Within r²SCAN, an O atom (bonded to 2 Ga and 1 Zn; 2.80 Å from the defect) at an O vacancy holding one H (charge -1; as H on metal; the missing O was bonded to 1 Ga and 2 Zn; nearest metals Ga at 1.8 Å, Zn at 2.1 Å, In at 2.5 Å, Zn at 3.0 Å and Zn at 3.4 Å) in a-InGaZnO4 (remark: such values missed their lab check; a learned potential made the glass; metals trap two of the electrons, and in HSE06 such forms are almost never as stable as charge +1; includes a lasting rearrangement of the glass; the sign means little, as η is near 1) is found to have an electric quadrupole coupling constant C_Q of the O-17 nucleus of 3.51 MHz and a quadrupolar asymmetry of 0.92.